optB88-vdW//r²SCAN+rVV10 gives the reaction [C3H4F3S]* + HfCl4 → Cl* + [C3H4F3S]HfCl3 at a full inhibitor layer of CF3C2H4SH (bound by CF3C2H4SH → C3H4SF3* + ½ H2; 6.1 per nm²), less one molecule per cell, on clean Cu(111) surface (lateral cell area: 1.48 nm²) (remark: not checked against measurements; from a constrained structure, not a true saddle; the reference layer relaxed to a lower form) an apparent activation energy relative to the separated reactants of 1.66 eV and a ΔE‡ (from the adsorbed state) of 2.22 eV.

optB88-vdW//r²SCAN+rVV10 predicts that the reaction HfCl4 → HfCl3* + Cl* at a full inhibitor layer of aniline (bound by aniline → C6H6N* + H*; 2.7 per nm²) on bare noncrystalline Al$_2$O$_3$ (lateral cell area: 1.11 nm²) (remark: not checked against measurements; one patch of a glass that a learned potential made) has an apparent activation energy relative to the separated reactants of 0.65 eV, a ΔE‡ (from the adsorbed state) of 2.01 eV and a ΔE‡ shift of the TS level by the inhibitor (inhibited − uninhibited, best site on each) of 3.08 eV.

rev-vdW-DF2//r²SCAN+rVV10 predicts that the reaction Ru(tmm)(CO)3 → C7H5O3Ru* + H* (by C-H scission; Ru(tmm)(CO)3 = tricarbonyl(trimethylenemethane)ruthenium) at a full inhibitor layer of pyridine (bound by pyridine → C5H4N* + ½ H2; 4.2 per nm²), less one molecule per cell, on clean Pt(111) surface (lateral cell area: 1.67 nm²) (remark: not checked against measurements; the inhibitors move aside, over an unknown barrier; the top may be a constrained point on the way into the layer) has an apparent activation energy relative to the separated reactants of 0.67 eV and a ΔE‡ shift of the TS level by the inhibitor (inhibited − uninhibited, best site on each) of 3.00 eV.

rev-vdW-DF2//r²SCAN+rVV10 gives the reaction O-H* + MoCl5 → O-MoCl4* + HCl at a full inhibitor layer of (dimethylamino)dimethyl(octyl)silane (bound by SiMe2(nOct)(NMe2) + H* → SiC10H23* + C2H7N; 2.8 per nm²) on amorphous SiO$_2$ film surface with an areal OH density of 4.1/nm² (lateral cell area: 1.45 nm²) (remark: not checked against measurements; a higher saddle may lie on the way; an unconfirmed saddle; one patch of a glass that a learned potential made; the slab has a lower form) an apparent activation energy relative to the separated reactants of 2.82 eV, a ΔE‡ (from the adsorbed state) of 3.62 eV and a ΔE‡ shift of the TS level by the inhibitor (inhibited − uninhibited, best site on each) of 3.13 eV.